Calculated properties

r2SCAN+rVV10 predicts that KCuThSe3 in Cmcm has an electron mass (along a) of 0.60 m_e, an electron mass (along b) of 1.1 m_e and an electron mass (along c) of 1.8 m_e.
r2SCAN+U gives Na2NiO2 in Cmc21 an electron mass (along a) of 0.91 m_e, an electron mass (along b) of 8.5 m_e and an electron mass (along c) of 14 m_e.
r2SCAN+rVV10 predicts that C13H13NO3S in P21 has an electron mass (along a) of 2.6 m_e and an electron mass (along b) of 21 m_e.
r2SCAN gives Cu2In2O5 in Pna21 an electron mass (along c) of 0.28 m_e, an electron mass (along b) of 0.35 m_e and an electron mass (along a) of 0.39 m_e.
r2SCAN+rVV10 gives C4H5N5O2 in P21/c an electron mass (at 3° from c) of 4.2 m_e, an electron mass (at 3° from the normal to the bc plane) of 9.5 m_e and an electron mass (along b) of 17 m_e.
r2SCAN predicts that Ba2CdZnO2Se2 in P3m1 has an electron mass (in the ab plane) of 0.18 m_e and an electron mass (along c) of 0.55 m_e.
r2SCAN+U gives CoCrO4H2 in P-3m1 an electron mass (in the ab plane) of 2.4 m_e and an electron mass (along c) of 16 m_e.
r2SCAN+rVV10 predicts that defect chalcopyrite cadmium indium selenide in I-4 has an electron mass (in the ab plane) of 0.14 m_e and an electron mass (along c) of 0.18 m_e. When CdIn2Se4 (phase not stated) is measured, the electron mass is 0.15 m_e.
r2SCAN predicts that Sr4Ti3Nb2O15 in R-3m has an electron mass (in the ab plane) of 0.61 m_e and an electron mass (along c) of 0.64 m_e.
r2SCAN+U gives CrSnTaO6 in P-31c an electron mass (in the ab plane) of 2.7 m_e and an electron mass (along c) of 1.9 m_e.
r2SCAN+U predicts that Na3MnF7 in Cm has an electron mass (along b) of 6.5 m_e, an electron mass (along a) of 7.2 m_e and an electron mass (normal to the ab plane) of 14 m_e.
r2SCAN+rVV10 gives C26H24Cl6N2O2Pt in P-1 an electron mass (along b) of 1.3 m_e and an electron mass (at 11° from a) of 28 m_e.
r2SCAN gives calcium hexafluoroplatinate in R-3 an electron mass (in the ab plane) of 6.0 m_e and an electron mass (along c) of 5.6 m_e.
r2SCAN predicts that BaGeWO6 in P-31c has an electron mass (in the ab plane) of 0.64 m_e and an electron mass (along c) of 33 m_e.
r2SCAN gives CuPtRhS4 in Imma an electron mass (along b) of 0.39 m_e, an electron mass (along a) of 0.47 m_e and an electron mass (along c) of 0.61 m_e.
r2SCAN+rVV10 gives KNaCuBr4 in P-1 an electron mass (along a) of 0.70 m_e and an electron mass (along [011]) of 40 m_e.